1. Sc5In2Al (I4/mmm), (100) surface, 11.1 Å film: MACE-MPA-0 (machine-learned potential) γ$_{surf}$ 1.09 J/m²